formula & symmetry & system & theory & result \\
\hline
orthorhombic MgIr3 & Imm2, orthorhombic & at 3 GPa & DFT-r2SCAN & longest distance from Ir to its first shell of neighbours 2.800 Å; change in volume -1.075 % \\
monoclinic IrRhPt10 & C2/m, monoclinic & (001) biaxial strain, ε = +4.5% & DFT-r2SCAN & longest distance from Ir to its first shell of neighbours 2.891 Å; strain normal to the (001) plane -6.151 % \\
HfIrCu & Cmcm & +0.8% biaxial strain in the (010) plane & DFT-r2SCAN & longest distance from Ir to its first shell of neighbours 3.116 Å; strain normal to the (010) plane -0.911 % \\